DFT results

Within DFT-r2SCAN, ScZr3N [Pm-3m] is found to have a G-modulus of 64 GPa and a tensile modulus of 165 GPa. Within DFT-r2SCAN, Ca2Pt3Sn5 [Pnma] is found to have a G-modulus of 41 GPa and a tensile modulus of 107 GPa. Within DFT-r2SCAN, CrNbI6 [P-31m] is found to have a G-modulus of 4 GPa and a tensile modulus of 11 GPa. Within DFT-r2SCAN, In2TeSe [P-6m2] is found to have a G-modulus of 11 GPa and a tensile modulus of 26 GPa. Within r2SCAN+rVV10, YSbSe3 [Pnma] is found to have a G-modulus of 17 GPa and a tensile modulus of 44 GPa. Ca2CdS3 [Fdd2] was studied in DFT-r2SCAN, where its G-modulus equals 8 GPa and its tensile modulus equals 24 GPa. Hf2VFeAl2 [Cmcm] was studied in DFT-r2SCAN, where its G-modulus equals 81 GPa and its tensile modulus equals 200 GPa. Sc5Ni4Ge6 [Immm] was studied in DFT-r2SCAN, where its G-modulus equals 69 GPa and its tensile modulus equals 175 GPa.